DFT results

Compound; Symmetry; Method; Remark; Result
CoCrP₂O₈; P2₁/m; r2SCAN+U; -; "energy above hull 36 meV/atom; density 3.81 g/cm³"
Li2Sn3Br8; C2/m; DFT-HSE06; -; "calculated least direct gap 3.14 eV; calculated band gap with spin-orbit coupling 3.09 eV; calculated least direct gap with spin-orbit coupling 3.09 eV"
boralsilite (Al₁₆Si₂B₆O₃₇); -; r2SCAN+SOC; -; "valence spin splitting 0.00 meV; valence spin splitting coefficient α 0.00 eV Å; conduction spin splitting 0.00 meV; conduction spin splitting coefficient α 0.00 eV Å"
NpYCa₂O₆; R3; DFT-r2SCAN; -; magnetisation 0.16 T
TiAg₂RbF₈; P1̄; r2SCAN shifted to the HSE06 gap; -; "refractive index at long wavelengths 1.97; electronic permittivity 3.86; refractive index at 589 nm 1.54; birefringence at long wavelengths 0.903; birefringence at 589 nm 0.606; onset of direct absorption at 1 per μm 1.15 eV"
MnNi9Zn2; P4/mmm; DFT-r2SCAN; -; net moment 0.66 μB/atom
Ce₃NaRb₄S₈; R3̄m; r2SCAN+rVV10; -; energy of formation -1.88 eV/atom
CoMgGeO₄; Imma; r2SCAN+U; -; volume 10.5 Å³/atom
K3NaCu2F9; P-3m1; DFT-r2SCAN; -; net moment 0.00 μB/atom
ScW4Mo5; P4/mmm; DFT-r2SCAN; -; bulk modulus 231 GPa
NbZr₃Sb; C2/m; DFT-r2SCAN; -; volume 21.7 Å³/atom
Al₃AuLa; I4mm; DFT-r2SCAN; -; "states at the Fermi level per eV per atom of its element (La 5d) 0.39; states at the Fermi level per eV per atom of its element (La 4f) 0.059; states at the Fermi level per eV per atom of its element (Au 5d) 0.046; states at the Fermi level per eV per atom of its element (Al 3p) 0.17"
V₂TlCs₃Cl₉; C2/m; r2SCAN+U+rVV10; -; hole mass (at 2° from [101]) 27 m_e
Pt₂Ba₆Se; R3; DFT-r2SCAN; -; "shear modulus 8.8 GPa; Young's modulus 23.0 GPa; Poisson ratio 0.30; density 5.15 g/cm³; hydrostatic bulk modulus 18.8 GPa; universal anisotropy index 0.31"
Ta7Ir6B8; P6/m; DFT-r2SCAN; -; "colour CIELAB (L*) 80; colour CIELAB (a*) 3; colour CIELAB (b*) 5; colour CIELAB (C*) 6"
Nb4WRh; P2/m; DFT-r2SCAN; -; volume 16.9 Å³/atom
C12H11N3O3; P-1; r2SCAN+rVV10 shifted to the HSE06 gap; -; "refractive index at 589 nm (at 46° from a) 1.60; refractive index at 589 nm (at 33° from c) 1.87; refractive index at 589 nm (at 32° from b) 2.20"
Al₂ZrSc₉; P4/mmm; DFT-r2SCAN; -; "mean Bader basin volume (Sc) 17.0 Å³; mean Bader basin volume (Zr) 42.8 Å³; mean Bader basin volume (Al) 37.2 Å³"
La6TeSe2S3; C2/m; r2SCAN+rVV10; metallic, and in good metals electrons carry most of the heat; "bulk over shear modulus 2.00; longitudinal sound speed 4.58 km/s; transverse sound speed 2.51 km/s; mean sound speed 2.79 km/s; Debye temperature 275 K; minimum lattice thermal conductivity 0.58 W/(m K)"
GaPd₂Sr₃; Pnma; DFT-r2SCAN; -; resistivity times mean free path along worst axis 43.3 ×10⁻¹⁶ Ω m²
KRbSe₃; Cmc2₁; r2SCAN+rVV10; -; "hole mass (along c) 1.5 m_e; hole mass (along a) 1.8 m_e; hole mass (along b) 12 m_e"
NpPuO4; R-3m; r2SCAN shifted to the HSE06 gap; -; "refractive index at long wavelengths 2.37; electronic permittivity 5.62; refractive index at 589 nm 2.53; birefringence at long wavelengths 0.155; birefringence at 589 nm 0.242; onset of direct absorption at 1 per μm 2.88 eV"
IrCu₂Ba₂O₆; C2/m; r2SCAN+U; -; "nearest neighbours (Cu–O) 1.87 Å; nearest neighbours (Ir–O) 1.95 Å; nearest neighbours (Ba–O) 2.69 Å"
Ti2TaB6; P6/mmm; DFT-r2SCAN; -; "interband ε2 (3 eV) 14; interband ε2 (5 eV) 8.9"